Computed values

oxygen vacancy (V_O) in amorphous indium antimony oxide with In:Sb = 5:1, mean across sites by r2SCAN (remark: a learned potential made the glass; not checked against measurements) → lowest single-hop barrier (charge +2, the vacancy moves) 0.51 eV
third transition state in the aqueous cleavage of the Si-O bond of Si(OSiH3)2F-OSiH3 (a cluster model of SiO2) by NH2OH (by its O), 3 further explicit waters, etchant at 1 mol/L, associative path; at this point: Si-O breaks by B3LYP-D4/C-PCM → Si-O distance (bond to the leaving group) 2.319 Å, magnitude of the imaginary frequency 124 cm-1
Si0.5Ge0.5(100)-(2×1), with one Cl on each dimer atom, O atom (bonded to O, and to Si of the surface; O-O 1.51 Å, O-surface Si 1.76 Å) of intact adsorbed O2, coverage 0.82 per nm² by r2SCAN ΔSCF on r2SCAN+rVV10 geometries (remark: not checked against measurements; one random arrangement of the alloy; at best metastable, as a reacted form is lower; a bond of the surface opens; less sure, as electrons probably drifted into a level that the hole pulls down) → core-level O 1s binding-energy shift (relative to O bonded to 2 H in gaseous H2O) -2.98 eV, final-state (screening) part of the O 1s shift (relative to O bonded to 2 H in gaseous H2O) -5.47 eV
amorphous indium-zinc oxide (1:2 In:Zn), O atom (bonded to 1 In and 3 Zn; 3.93 Å from the defect) at an O vacancy (charge +2; the missing O was bonded to 2 In and 2 Zn; nearest metals Zn at 2.2 Å, In at 2.5 Å, In at 2.6 Å, Zn at 2.7 Å and Zn at 3.1 Å) by r2SCAN (remark: not checked against measurements; a learned potential made the glass; without the cell's charged background, about 0.2 eV higher per unit of positive charge; with the core hole its sign may differ) → initial-state O 1s binding-energy shift (relative to its element's mean in the defect-free film) 0.09 eV, initial-state O 1s binding-energy shift (relative to the same atom without the defect) 0.26 eV
4H-SiC in P6_3mc, substitutional vanadium impurity at the Si site paired with a Si-on-C antisite defect, 4H polytype, charge -1, spin 1, on the quasi-cubic site of C and the quasi-cubic site of Si, about C3v symmetry, nucleus: V with 4 C at 2.00 to 2.42 Å and 4 Si at 2.28 to 2.65 Å, part of the defect and with the most spin by r2SCAN on HSE06 geometries (remark: not checked against measurements) → quadrupole coupling eQVzz/h of ⁵¹V 2.62 MHz
InMe3 adsorbed on InP(100)-(2×2), ending in P dimers with one H each, coverage 0.72 per nm², reacted: split into InC2H6 (on P) and CH3 (on P), 1 In-C bond opened by ωB97M-V//r2SCAN+rVV10 (remark: not checked against measurements; other products may be lower) → reactive adsorption energy from the gas (negative if exothermic) -2.31 eV
elementary step Si2Cl6* → SiCl2SiCl3* + Cl* on TaSi2(10-12) (Si termination) with CH3 pre-adsorbed at 6.5 per nm², cell cross-section 1.53 nm^2 by optB88-vdW//rev-vdW-DF2 (remark: the same calculation in rev-vdW-DF2 missed its lab check on clean surfaces' barriers; the surface itself rearranges; the barrier may be too low, as DFT didn't follow the whole path) → activation barrier from the adsorbed reactant 0.62 eV, energy of the transition state relative to the gas-phase reactant -0.07 eV
Al substituted for W at the coincidence interface of tetragonal WSi2(110) and the Si-terminated 3C-SiC(111) surface, one solute atom per 0.71 nm², with SiC strained -1.7% and -2.5% to fit a 4:9 surface-cell match at 0.2° rotation by RPBE (remark: the same calculation in r2SCAN missed its lab check; an idealized interface, with no sites tried inside the SiC; includes a transfer of charge that parted faces wouldn't have) → Rice-Wang change in the work of separation per solute atom (negative if embrittling) (solute on the SiC fracture surface) -1.69 eV
amorphous gallium-zinc oxide (1:1 Ga:Zn), O atom (bonded to 4 Zn; to 3 Zn without the defect; 2.50 Å from the defect) at an O vacancy holding two H (charge 0; as two H on metals; the missing O was bonded to 1 Ga and 2 Zn; nearest metals Ga at 1.8 Å, Zn at 2.0 Å, Zn at 2.1 Å, Zn at 2.8 Å and Zn at 3.7 Å) by r2SCAN (remark: such values missed their lab check; a learned potential made the glass) → quadrupole coupling C_Q of ¹⁷O 0.98 MHz, field-gradient asymmetry η 0.66
gas-phase dissociative electron attachment e⁻ + CrCp(OH) → CrCp + OH⁻ by PBE0-D3(BJ)//ωB97X-D3(BJ) (remark: not checked against measurements) → thermochemical threshold energy at 0 K 2.80 eV
DB_As + H (As back-bonded to 2 Ga and 1 In) near the Al2O3/In0.5Ga0.5As(110) interface, 0.6 Å inside In0.5Ga0.5As from interface 1, the top In0.5Ga0.5As (110) surface capped by Al2O3 by HSE06 (remark: one site in one model; one charge is only metastable; a lower structure may be missing; includes a wider rearrangement of the stack; the carrier is trapped on other atoms nearby; this method missed its lab check) → transition level above valence band of In0.5Ga0.5As (+2/+1) -0.15 eV
the gas-phase ligand exchange Mo(CH3)F5 + Al(CH3)3 → Mo(CH3)2F4 + Al(CH3)2F by ωB97M-V//ωB97X-D3(BJ) (ωB97X-V for some structures) (remark: not checked against measurements) → activation enthalpy at 298 K (from separated reactants, singlet path) -39.6 kJ/mol
a 5-layer stack of MoSe2 in AbA BcB AbA BcB CaC stacking, sites lettered from the bottom, anions in capitals by r2SCAN+rVV10 (remark: not checked against measurements) → valence band maximum relative to the vacuum above (at Γ) -5.290 eV, share of the valence band maximum on layer 1 from the bottom 4 %, share of the valence band maximum on layer 2 from the bottom 20 %, share of the valence band maximum on layer 3 from the bottom 32 %, share of the valence band maximum on layer 4 from the bottom 33 %, share of the valence band maximum on layer 5 from the bottom 11 %
Mo interstitial in a-GeS2, q = +1, EF = Eg/2 above the VBM, average of the lowest-energy sites of all cells by PBEsol on r2SCAN geometries (remark: not checked against measurements; a learned potential made the glass; the guest binds to a flaw of the glass in some cells) → solution energy (against bulk Mo) 0.57 eV, solution energy (against a free Mo atom) -6.55 eV
hydroxylated hexagonal La2O3(0001) surface with 10.0 OH/nm², gain peak (mostly the O-H stretch of weakly hydrogen-bonded OH bonded to three La) in the infrared difference spectrum (after less before, reacting groups only, field normal to the surface, 20 cm-1 line width) of the step O-H* + MoO2Cl2 → O-MoO2Cl* + HCl, supercell cross-section 1.2 nm² by r2SCAN+rVV10 (remark: such values missed their lab check in r2SCAN+rVV10; one of several forms of this termination; the product may have lower forms) → harmonic wavenumber 3760 cm-1
the reaction RuH2(PF3)4* → RuH(PF3)4* + H* on Al/Ru-terminated RuAl(110) by harmonic transition-state theory on optB88-vdW//rev-vdW-DF2 (remark: the same calculation in rev-vdW-DF2 missed its lab check on barriers; a pose with a barely broken bond is lower; an earlier saddle may be higher; further bonds break past the saddle) → log10 of the forward rate constant in s⁻¹ (200 °C) 12.9, log10 of the forward rate constant in s⁻¹ (300 °C) 12.9, log10 of the forward rate constant in s⁻¹ (400 °C) 12.9
Ga2O3 in the amorphous state, metal with a share of the trapped electrons at interstitial H (charge -1; with two electrons trapped on metals) by LAK on r2SCAN geometries (remark: such values missed their lab check; a learned potential made the glass; some sites may ionize in a larger cell; most sites include a lasting rearrangement of the glass) → size of the quadrupole coupling C_Q of ⁷¹Ga (mean over 60 sites where that is Ga) 26.7 MHz, size of the quadrupole coupling C_Q of ⁷¹Ga (lowest of 60 sites where that is Ga) 10.1 MHz, size of the quadrupole coupling C_Q of ⁷¹Ga (highest of 60 sites where that is Ga) 47.6 MHz, scatter (1σ) of the size of the quadrupole coupling C_Q of ⁷¹Ga (over 60 sites where that is Ga) 6.4 MHz, size of the quadrupole coupling C_Q of ⁷¹Ga (mean over the 45 sites where it's bonded to 3 O) 26.9 MHz, size of the quadrupole coupling C_Q of ⁷¹Ga (mean over the 14 sites where it's bonded to 4 O) 24.4 MHz
corundum (Al2O3), N_O-Mg_Al, ground-state structure at each charge state q by DD-r2SCAN (remark: not checked against measurements) → transition level above valence band (0/-1) 2.97 eV, pressure coefficient of the transition level's height above the valence band (0/-1) -2 meV/GPa, pressure coefficient of the transition level's depth below the conduction band (0/-1) 52 meV/GPa
amorphous multicomponent oxide with In, Ga and Zn cations in a mole ratio of 3:2:1, In atom (with a share of the trapped electrons; neighbours O at 2.14, 2.26, 2.27 and 2.34 Å; nearest metal In at 3.00 Å; 4.72 Å from the defect) at interstitial H (charge -1; as a hydroxyl; nearest metals In at 2.4 Å, Zn at 2.4 Å, In at 2.5 Å, Ga at 2.6 Å and In at 3.1 Å) by LAK on r2SCAN geometries (remark: such values missed their lab check, which had only other elements; a learned potential made the glass; metals trap two of the electrons, and in HSE06 such forms are almost never as stable as charge +1) → quadrupole coupling C_Q of ¹¹⁵In 283 MHz, field-gradient asymmetry η 0.65
clean (100) surface of TiN, surface Ti atom (bonded to 5 N, and to C of the adsorbate; 0.1 Å below the adsorbate-free surface's top heavy atom) beside intact adsorbed CH2, surface coverage 0.86 nm⁻² by PBEsol ΔSCF on r2SCAN+rVV10 geometries (remark: its lab check passed, but had no case like this; its calibration, in a metal, may not carry over) → core-level Ti 2p3/2 binding energy (from the Fermi level, calibrated to one measured line) 454.84 eV
dissociation of adsorbed CNH into adsorbed NH and adsorbed carbon on the Si-terminated HfSi(210) surface (axis setting b < c < a) by harmonic transition-state theory on optB88-vdW//rev-vdW-DF2 (remark: the same calculation in rev-vdW-DF2 missed its lab check on barriers; the surface itself rearranges; a much lower path may exist) → log10 of the forward rate constant in s⁻¹ (200 °C) 0.8, log10 of the forward rate constant in s⁻¹ (300 °C) 3.0, log10 of the forward rate constant in s⁻¹ (400 °C) 4.5, log10 of the backward rate constant in s⁻¹ (300 °C, per site at unit coverages) -3.7
the reaction H2O2* → OOH* + H* on Mo(110) precovered with 8.9 Cl per nm², 1.12 nm² cell by harmonic transition-state theory on r2SCAN+rVV10//rev-vdW-DF2 (remark: the same calculation in rev-vdW-DF2 missed its lab check on clean surfaces' barriers; an adsorbed state may be short-lived; only a state on top of the layer, and a chemisorbed one may have been missed; only an estimate, as no saddle converged; may be too fast, as any rise to the separated fragments isn't counted; a reactant or product has no intact minimum) → log10 of the forward rate constant in s⁻¹ (200 °C) 3.3, log10 of the forward rate constant in s⁻¹ (300 °C) 4.7, log10 of the forward rate constant in s⁻¹ (400 °C) 5.7
tetragonal (P42/nmc) HfO2 with La on 6.25% of the cation sites and compensating vacancies on 1.56% of the O sites, clamped to the polar phase's (111) plane at +3% biaxial strain, in its own lowest orientation, one quasi-random Hf30La2O63 cell by LDA (remark: not checked against measurements; the tetragonal cell is distorted, and is tetragonal only on average) → mean optical permittivity 5.08
amorphous gallium-zinc oxide (2:1 Ga:Zn), H atom (neighbours Zn at 1.76 Å (which has 3 O), Ga at 1.80 Å (3 O); nearest O at 2.64 and 2.67 Å) at an O vacancy holding one H (charge 0; as H on metal; the missing O was bonded to 2 Ga and 1 Zn; nearest metals Ga at 1.8 Å, Zn at 2.0 Å, Ga at 2.4 Å, Ga at 2.6 Å and Zn at 3.2 Å) by LAK on r2SCAN geometries (remark: not checked against measurements; a learned potential made the glass; it may ionize in a larger cell; this form is never the stable one in HSE06) → isotropic ¹H hyperfine coupling 91 MHz, principal ¹H hyperfine value (smallest in size) 85.0 MHz, principal ¹H hyperfine value (middle in size) 86.0 MHz, principal ¹H hyperfine value (largest in size) 102 MHz
Si2H6 adsorbed on Si-terminated IrSi(011) (b < a < c) precovered with 5.1 F nm⁻², cell cross-section 1.57 nm^2 by rev-vdW-DF2 (remark: an adsorbed state may be short-lived; it may split as it lands) → shortest bond from adsorbate H to surface Ir 1.92 Å, longest Si-H bond length within the adsorbate 1.57 Å, Si-Si bond length within the adsorbate 2.37 Å
InP:Hg (F-43m, [Hg] = 1.2×10²¹ cm⁻³, 6.25% of the In sublattice), neutral dopants in a periodic supercell, lattice constants fixed at the undoped r2SCAN+rVV10 values, without SOC by LAK on r2SCAN geometries (remark: not checked against measurements) → Fermi level below the valence band edge (undoped host with as many holes in jellium) 0.256 eV
H-terminated Si(100)-(2×1) with one H per dimer atom, reaction Si-H* + TaCl5 → Si-Cl* + TaHCl4 (ligand's swap with surface hydrogen), slab area 1.18 nm² per cell by HSE06-D3(BJ)//r2SCAN+rVV10 (remark: not checked against measurements) → adsorption energy before reaction (negative if bound) -1.00 eV, reaction energy (from the separated reactants to the separated products) 0.23 eV, reaction energy (from the separated reactants to the adsorbed products, before desorption) -0.37 eV, desorption energy of the gaseous product 0.60 eV
zinc-blende GaAs, W_i defect, charge +3, spin 3/2, about Td symmetry, nucleus: As with 4 Ga at 2.45 to 2.47 Å, 6.33 Å from the atom with the most spin, mean of 24 alike by DD-PBE0 on HSE06 geometries (remark: the isotropic part lacks core polarization) → isotropic ⁷⁵As hyperfine coupling a 0.50 MHz, axial ⁷⁵As hyperfine coupling b (A∥ = a + 2b) 0.43 MHz
non-polar orthorhombic (Pbcn) HfO2 with Al on 6.25% of the cation sites and Mo on 3.12% of the cation sites, stress-free, one quasi-random Hf29Al2MoO64 cell by HSE06 on r2SCAN+rVV10 geometries (remark: not checked against measurements) → energy relative to the polar Pca21 phase -31.0 meV per formula unit
the reaction SiH3CH3* → SiH2CH3* + H* on Si-terminated CoSi2(111) precovered with 1.8 PF3 per nm², 1.12 nm² cell by rev-vdW-DF2 (remark: this method missed its lab check on clean surfaces' barriers; any barrier to entering the layer is left out) → energy of the transition state relative to the gas-phase reactant 0.14 eV
amorphous indium-gallium oxide (1:2 In:Ga), Ga atom (bonded to 5 O; 2.08 Å from the defect) at an O vacancy (charge 0; the missing O was bonded to 2 In and 2 Ga; nearest metals In at 1.8 Å, Ga at 2.1 Å, Ga at 2.1 Å, In at 2.6 Å and Ga at 3.3 Å) by r2SCAN (remark: such values missed their lab check; a learned potential made the glass) → quadrupole coupling C_Q of ⁷¹Ga 30.3 MHz, field-gradient asymmetry η 0.38
ligand-exchange pathway from WH3(O)F + SiH4 to WH4(O) + SiH3F in the gas phase by PBE0-D3(BJ)//ωB97X-D3(BJ) (remark: not checked against measurements) → reaction enthalpy at 298 K 77.5 kJ/mol